First-principles data

We ran DFT-PBEsol on MnCoPt2Ni2 (space group P2, #3) and found that its mean atomic volume is 12.3 Å³ per atom.
When Zr2GeC MAX phase (space group P6_3/mmc, #194) ((0001) biaxial strain, ε = +2.25%) is calculated with PET-OMAD-S (machine-learned potential), the mean atomic volume is 16.6 Å³ per atom.
When YCuNiGe2 (space group I-4m2, #119) is calculated with DFT (r2SCAN), the mean atomic volume is 16.3 Å³ per atom.
We ran DFT-PBEsol on PbB2SnO6 (space group R-3) and found that its mean atomic volume is 12.1 Å³ per atom.